First-principles data

According to MVS, TaNb4C5 [R-3m] has a density of electronic states g(E) within roughly 0.4 eV on either side of the Fermi level of 0.337 states/eV per atom.
At the GGA-PBEsol level, Fe substituting for Ni (site 3 of 4) in Ti2MoNi9 [P4/mmm] (1 in 36) shows a density of electronic states g(E) within roughly 0.4 eV on either side of the Fermi level of 0.964 states/eV per atom.
At the OFR2 level, Ag_Ni (site 5 of 5) in Ni5Pd7Co2 [P3m1] (20% Ag-doped) shows a density of electronic states g(E) within roughly 0.4 eV on either side of the Fermi level of 1.254 states/eV per atom, a spin polarization P close to the Fermi level of -58.53 %, a net magnetic moment of the simulation cell (spin only) of 8.647 μ_B and a largest single-site spin moment (m_max) of 2.061 μ_B.
At the HSE level, a neutral Co interstitial in CaRuCoSi2 [I-4m2] (25-atom cell) shows a density of electronic states g(E) within roughly 0.4 eV on either side of the Fermi level of 0.374 states/eV per atom.
At the GGA-PBEsol level, Ga10Fe2TaHf [I4/mmm] shows a density of electronic states g(E) within roughly 0.4 eV on either side of the Fermi level of 0.445 states/eV per atom and a ΔE_mix vs. P4/mmm TaFeGa5 and P4/mmm HfFeGa5 of -0.760 meV atom⁻¹.
At the DFT-LDA level, Bi_Ru in RuCaSr2O6 [P21/c] (1 out of 4) shows a density of electronic states g(E) within roughly 0.4 eV on either side of the Fermi level of 0.408 states/eV per atom, a spin polarization P close to the Fermi level of 34.25 %, a net magnetic moment of the simulation cell (spin only) of 4.185 μ_B and a largest single-site spin moment (m_max) of 0.818 μ_B.
According to r²SCAN+SOC, neutral Ta_Nb (site 3 of 3) in Nb3TaHf4N8 [Pm] (32-site supercell) has a density of electronic states g(E) within roughly 0.4 eV on either side of the Fermi level of 0.250 states/eV per atom.
At the GGA-PBEsol level, Zr3Pt3ZnGa2 [Amm2] shows a density of electronic states g(E) within roughly 0.4 eV on either side of the Fermi level of 0.457 states/eV per atom.
According to HSE, neutral V_C (site 3 of 3) in Nb2Ta3TiC3 [P3m1] (36-site supercell) has a density of electronic states g(E) within roughly 0.4 eV on either side of the Fermi level of 0.333 states/eV per atom.
According to GGA-PBEsol, Ir2Si [Pnma] has a density of electronic states g(E) within roughly 0.4 eV on either side of the Fermi level of 0.482 states/eV per atom.
According to HSE, CaSr2Ba3 [Pm] has a density of electronic states g(E) within roughly 0.4 eV on either side of the Fermi level of 1.337 states/eV per atom, an arithmetic mean of the Voigt and Reuss shear moduli of 5.58 GPa, a Young's modulus (Voigt–Reuss–Hill average) of 14.06 GPa, a Γ-point frequency of the computational cell's topmost phonon branch of 96.85 cm^-1, a ΔE_mix vs. P-62m Ba5Ca and P-62m Sr5Ca of 1.081 meV atom⁻¹ and a Poisson's ratio from the Hill-averaged bulk and shear moduli of 0.259.
According to HSE, Mo4Ta2B3C [Amm2] has a density of electronic states g(E) within roughly 0.4 eV on either side of the Fermi level of 0.425 states/eV per atom.
According to rSCAN, Rh_Ti (8-fold site) in Sn3Ti5 [P63/mcm] (1 out of 20) has a density of electronic states g(E) within roughly 0.4 eV on either side of the Fermi level of 0.887 states/eV per atom.
According to BEEF-vdW, Al7Ni5Pt2 [P2/m] has a density of electronic states g(E) within roughly 0.4 eV on either side of the Fermi level of 0.410 states/eV per atom.
At the rev-vdW-DF2 level, Nb_Hf in AlTi5HfC3 [R3m] (1 out of 4) shows a density of electronic states g(E) within roughly 0.4 eV on either side of the Fermi level of 0.520 states/eV per atom.
At the r²SCAN+SOC level, Lu_Ru in orthorhombic ruthenium diboride (1 out of 8) shows a density of electronic states g(E) within roughly 0.4 eV on either side of the Fermi level of 0.269 states/eV per atom.